RuNiCu in I4mm, (110) surface, 7.3 Å film | DFT (PBE) | avg. NN distance r<sub>NN</sub> 2.478 Å | distance between the top and bottom atomic planes of the slab 5.419 Å | smallest interatomic separation 2.431 Å
2H-zinc sulfide (11-20) surface, slab thickness = 3.8 Å | DFT (PBE) | avg. NN distance r<sub>NN</sub> 2.264 Å | distance between the top and bottom atomic planes of the slab 2.165 Å | smallest interatomic separation 2.264 Å
Cu<sub>2</sub>NiSn (001) surface in Cmcm, slab thickness = 8.6 Å | DFT (PBE) | avg. NN distance r<sub>NN</sub> 2.596 Å | distance between the top and bottom atomic planes of the slab 6.978 Å | smallest interatomic separation 2.567 Å
FePdNi (010) surface in Imm2, slab thickness = 7.0 Å | DFT (PBEsol) | avg. NN distance r<sub>NN</sub> 2.465 Å | distance between the top and bottom atomic planes of the slab 5.298 Å | smallest interatomic separation 2.422 Å
FeSi-type manganese monosilicide (001) surface, slab thickness = 4.5 Å | DFT (PBE) | avg. NN distance r<sub>NN</sub> 2.358 Å | distance between the top and bottom atomic planes of the slab 3.040 Å | smallest interatomic separation 2.329 Å
Ti<sub>2</sub>Ag (001) surface in I4/mmm, slab thickness = 11.9 Å | DFT-LDA | avg. NN distance r<sub>NN</sub> 2.786 Å | distance between the top and bottom atomic planes of the slab 9.798 Å | smallest interatomic separation 2.737 Å
PtTe (11-20) surface in R-3m, slab thickness = 7.9 Å | DFT (PBEsol) | avg. NN distance r<sub>NN</sub> 2.586 Å | distance between the top and bottom atomic planes of the slab 6.160 Å | smallest interatomic separation 2.571 Å
ε-cobalt monosilicide (001) surface, slab thickness = 13.2 Å | DFT (PBEsol) | avg. NN distance r<sub>NN</sub> 2.290 Å | distance between the top and bottom atomic planes of the slab 11.68 Å | smallest interatomic separation 2.264 Å
bcc Fe in Im-3m, (111) surface, 5.7 Å film | DFT (PBE) | avg. NN distance r<sub>NN</sub> 2.404 Å | distance between the top and bottom atomic planes of the slab 4.796 Å | smallest interatomic separation 2.398 Å
Nb<sub>2</sub>TaCN<sub>2</sub> (110) surface in I4mm, slab thickness = 8.8 Å | r2SCAN meta-GGA | avg. NN distance r<sub>NN</sub> 2.139 Å | distance between the top and bottom atomic planes of the slab 7.213 Å | smallest interatomic separation 2.095 Å
YFe<sub>2</sub>B<sub>2</sub> (100) surface in I4/mmm, slab thickness = 5.4 Å | DFT (PBE) | avg. NN distance r<sub>NN</sub> 2.104 Å | distance between the top and bottom atomic planes of the slab 3.628 Å | smallest interatomic separation 1.805 Å
3R-molybdenum diselenide in R3m, ultrathin sheet, thickness of 2 layers | rVV10 | avg. NN distance r<sub>NN</sub> 2.569 Å | height difference Δz between the highest and lowest atoms 9.928 Å | average interlayer spacing 6.555 Å
AlGaMgO<sub>4</sub> (11-20) surface in R3m, slab thickness = 4.7 Å | DFT (PBEsol) | avg. NN distance r<sub>NN</sub> 1.828 Å | distance between the top and bottom atomic planes of the slab 4.654 Å | smallest interatomic separation 1.725 Å
PdPtS2, (100) film, about 9 Å thick ({101} on the underlying tetragonal axes), with Te for the outermost S | DFT (PBE) | avg. NN distance r<sub>NN</sub> 2.366 Å | height difference Δz between the highest and lowest atoms 8.683 Å | minimum distance d<sub>min</sub> from a substitution site to any atom in the rest of the slab 2.574 Å
L10 CoPt (101) surface in P4/mmm, slab thickness = 6.5 Å | DFT (PBE) | avg. NN distance r<sub>NN</sub> 2.601 Å | distance between the top and bottom atomic planes of the slab 4.322 Å | smallest interatomic separation 2.596 Å
costibite CoSbS in Pmn21, (100) surface, 8.9 Å film | DFT (PBEsol) | avg. NN distance r<sub>NN</sub> 2.232 Å | distance between the top and bottom atomic planes of the slab 7.216 Å | smallest interatomic separation 2.077 Å